When the neutral v_Se defect in monoclinic Nb2Se [C2/m] (4i, frac. coords. 0.42 0 0.81, μ_Se at the Se-rich limit) is calculated with r²SCAN, the formation energy is 3.39 eV.
When Be on Si's site next to P on C's site in 4H-SiC [P63mc] is calculated with HSE06 (remark: another spin is within 0.1 eV), the net spin moment (charge +1) is 0 μB.
We ran HSE06 on Cl_O–Mg_Cu in cuprite (Cu2O) (remark: Cl_O–Mg_Cu can rearrange into a lower defect) and found that its binding energy (positive if they attract) (Fermi level at the valence band's top) is -0.19 eV.
When Ti5O9 [P1] is calculated with r2SCAN+U, the nearest neighbours (Ti–O) is 1.82 Å.
We ran HSE06 on monoclinic PrHo3S6(001) [P21/m] (S termination above HoS, from the bulk band edges) (remark: 4f levels left out) and found that its electron affinity is 3.81 eV.
We ran r2SCAN with HSE06 band edges on O vacancy in Li5NbO5 [C2/m] (site 4i at 0.16 0 0.82) (remark: further charges may be stable) and found that its zero phonon line (hole capture at charge +1) is 3.81 eV, its relaxation energy (hole capture at charge +1) is 0.98 eV, its mean phonon energy (hole capture at charge +1) is 88 meV, its lower bound on the Huang Rhys factor (hole capture at charge +1) is 11.2, its classical barrier to nonradiative capture (hole capture at charge +1) is 2.03 eV and its emission peak if radiative (hole capture at charge +1) is 2.83 eV.
When N_O–Na_Sn in α-SnO is calculated with r²SCAN, the binding energy (positive if they attract) (N_O(-1) + Na_Sn(-1) → N_O–Na_Sn(-2)) is -0.77 eV.
When the C_O defect in monoclinic Ca2B6O11 [P21/c] (4e Wyckoff site, (x, y, z) = (0.11, 0.64, 0.03)) is calculated with r2SCAN with HSE06 band edges (remark: further charges may be stable), the transition level above valence band (+2/+1) is 2.37 eV, the transition level below conduction band (+2/+1) is 5.15 eV, the transition level above valence band (+1/0) is 2.55 eV, the transition level below conduction band (+1/0) is 4.97 eV, the transition level above valence band (0/-1) is 3.56 eV and the transition level below conduction band (0/-1) is 3.96 eV.